First-principles data

Task: estimate the DFT (r2SCAN) result for orthorhombic Fe-Ir compound Fe5Ir (Amm2) (remark: doubtful).
Answer: total magnetic moment per atom 2.24 μ_B/atom

Task: estimate the MACE-MPA-0 (machine-learned potential) result for triclinic Sn2Ba7Li2P12O40 (P-1).
Answer: Voigt–Reuss–Hill shear modulus 21.30 GPa, aggregate Young's modulus Y (VRH) 53.46 GPa, Poisson's ratio from the Hill-averaged bulk and shear moduli 0.255, polycrystalline longitudinal elastic wave velocity vl 4.119 km s⁻¹, aggregate shear-wave velocity VS 2.362 km s⁻¹ and θD^el 314.2 K